Simulation summary

## PdSiP [C2/m]
r2SCAN results
real relative permittivity (n² − k²) at 633 nm: 10
ε″(633 nm): 15

## strontium gallium aluminum germanide SrGa2AlGe [Imm2]
r2SCAN results
real relative permittivity (n² − k²) at 633 nm: 2.3
ε″(633 nm): 29

## calcium chromium carbide CaCr4C4 [I4/m]
r2SCAN results
real relative permittivity (n² − k²) at 633 nm: 4.4
ε″(633 nm): 17

## IrZn6 intermetallic [Fm-3m]
r2SCAN results
real relative permittivity (n² − k²) at 633 nm: 3.9
ε″(633 nm): 11